Simulation summary

MnCoSn (I4mm) | WC | net magnetic moment 1.6 μB/atom; vs experiment: MnCoSn (Ni2In type, P63/mmc): saturation moment per atom = 0.7 μB
Mn2CSb (P63/mmc) | r2SCAN+SOC | net magnetic moment 1.3 μB/atom
FePd3Co2 (Pmm2), under uniaxial strain of -1% in the [001] direction | AM05 | net magnetic moment 1.2 μB/atom
TiMnBr6 (R-3) | PBEsol+SOC | net magnetic moment 0.6 μB/atom
NiO (Fm-3m), spins alternating (001) planes | DFT-LDA | net magnetic moment 0.0 μB/atom
GaNi9Sc2 (P4/mmm) | r2SCAN meta-GGA | net magnetic moment 0.2 μB/atom
LaCoGe (P4/nmm), spins alternating (100) planes | vdW-DF-cx | net magnetic moment 0.0 μB/atom
VInSrF6 (P312), using the CaInVF6 cell parameters | r2SCAN meta-GGA | net magnetic moment 0.2 μB/atom
Ga4Co8NbTa3 (Pm-3m), opposite spins on successive (111) layers | DFT (PBEsol) | net magnetic moment 0.0 μB/atom
MoKCs2BrCl5 (I4mm) | LAK | net magnetic moment 0.3 μB/atom
Co5Ti (F-43m) | DFT-LDA | net magnetic moment 0.9 μB/atom
β-manganese(II) pyrovanadate, -0.8% (001) biaxial strain | HSE06 hybrid DFT | net magnetic moment 0.9 μB/atom
Mn2AlB2 MAB phase (Cmmm), spins parallel | DFT (PBEsol) | net magnetic moment 0.1 μB/atom
Ca2RuO4 (dicalcium ruthenate) (Cmce), at p = 4 GPa | r2SCAN meta-GGA | net magnetic moment 0.3 μB/atom
CrCs4Te4 (I-42m) | MS2 | net magnetic moment 0.2 μB/atom
PuAg2Cl6 (C2/m) | HSE06 hybrid DFT | net magnetic moment 0.4 μB/atom